Computed values

| formula | symmetry | method | computed bandgap energy [eV] |
|---|---|---|---|
| monoclinic RuInCa₂O₆ | C2/m, #12 | hybrid DFT (HSE06) | 2.4 |
| cubic PtHfSi | F4̄3m, #216 | hybrid DFT (HSE06) | 1.7 |
| triclinic TcAgCl₄ | P1̄, #2 | hybrid DFT (HSE06) | 2.6 |
| monoclinic TiInCu₃Te₄ | P2₁/m, #11 | hybrid DFT (HSE06) | 0.9 |
| GdCrS3 | Pnma | hybrid DFT (HSE06) | 1.1 |
| orthorhombic sodium tetrahydroxoborate (NaB(OH)₄) | P2₁2₁2₁, #19 | hybrid DFT (HSE06) | 7.2 |
| rhombohedral Ru₃V₂Si₂ | R3m, #160 | hybrid DFT (HSE06) | 0.8 |
| monoclinic VAlCe₂O₆ | P2₁/c, #14 | hybrid DFT (HSE06) | 2.7 |
| orthorhombic AuYOS | P222₁, #17 | hybrid DFT (HSE06) | 3.0 |
| trigonal ScAgTe₂ | P3̄m1, #164 | hybrid DFT (HSE06) | 0.8 |
| tetragonal ZnCo₅Ti₂B₂ | P4/mbm, #127 | DFT (r2SCAN) | 0.0 |
| Rb2U3NbO12 | C2/m | hybrid DFT (HSE06) | 2.8 |